{"compound": "monoclinic CaLa2Ni4Al2", "space_group": "#12", "method": "r2SCAN", "width of hyperbolic range [eV]": 0.00, "mean interband ε2 from 800 to 2500 nm": 38}
{"compound": "Mg3WN3", "space_group": "Cmcm", "method": "r2SCAN", "width of hyperbolic range [eV]": 0.75, "mean interband ε2 from 800 to 2500 nm": 3.9}
{"compound": "Y4In3Ga", "space_group": "P4/mmm", "method": "r2SCAN", "width of hyperbolic range [eV]": 0.00, "mean interband ε2 from 800 to 2500 nm": 33}
{"compound": "orthorhombic Sr3In3Sn8", "space_group": "#71", "method": "r2SCAN", "width of hyperbolic range [eV]": 0.00, "mean interband ε2 from 800 to 2500 nm": 57}
{"compound": "tetragonal Ca2Pt4Si3Sb", "space_group": "#115", "method": "r2SCAN", "width of hyperbolic range [eV]": 0.00, "mean interband ε2 from 800 to 2500 nm": 33}
{"compound": "orthorhombic LaZn2Al", "space_group": "#63", "method": "r2SCAN", "width of hyperbolic range [eV]": 0.00, "mean interband ε2 from 800 to 2500 nm": 40}
{"compound": "monoclinic Mg2Pd3Ga2", "space_group": "#12", "method": "r2SCAN", "width of hyperbolic range [eV]": 0.00, "mean interband ε2 from 800 to 2500 nm": 25}
{"compound": "tetragonal SrRhAuGa2", "space_group": "#129", "method": "r2SCAN", "width of hyperbolic range [eV]": 0.00, "mean interband ε2 from 800 to 2500 nm": 33}
{"compound": "Zr2S3", "space_group": "C2/m", "method": "r2SCAN", "width of hyperbolic range [eV]": 0.11, "mean interband ε2 from 800 to 2500 nm": 14}
{"compound": "Ba2Ag4SbAs3", "space_group": "P-4m2", "method": "r2SCAN", "width of hyperbolic range [eV]": 0.80, "mean interband ε2 from 800 to 2500 nm": 13}
{"compound": "Ca2Pd3Sn4", "space_group": "Cmce", "method": "r2SCAN", "width of hyperbolic range [eV]": 0.00, "mean interband ε2 from 800 to 2500 nm": 44}
{"compound": "tetragonal Nb2VRu", "space_group": "#123", "method": "r2SCAN", "width of hyperbolic range [eV]": 0.00, "mean interband ε2 from 800 to 2500 nm": 55}